formula; symmetry; system; functional; remark; energy of substitution [eV]
InGa2AlO6; R3, no. 146; point defect Mg_Al, substitution level 1/4; PBE; -; 2.81
TaRu2Al; P4/mmm; Zn substituting for Al, 1 in 8; r2SCAN; doubtful: it includes the strain energy of another functional's geometry; 1.01
C15 ZrV2; Fd-3m; Ti substituting for Zr, 1 in 8; SevenNet-l3i5 (machine-learned potential); -; 0.04
Mg2Zn2S3Se; P3m1, no. 156; point defect Br_Se, at a (0001) biaxial strain of +1.6% (ordered structure's axes), site fraction 1/4; PBEsol; -; 1.35
GeSb2Te4; R3m, no. 160; point defect Se_Te (next to 3 Sb), substitution level 1/16; LDA; -; -0.14
WMoS2Te2; P3m1, no. 156; point defect Bi_Te (next to 3 Mo), substitution level 1/8; optB88-vdW; -; 1.27
Bi2FeAlO6; R3, no. 146; point defect Pb_Bi (site 1 of 2), substitution level 1/8; PW91; doubtful: it includes the strain energy of another functional's geometry; 0.69
NbWSe3Te; P3m1, no. 156; point defect Bi_Nb, substitution level 1/4; PBE+D3(BJ); -; 3.45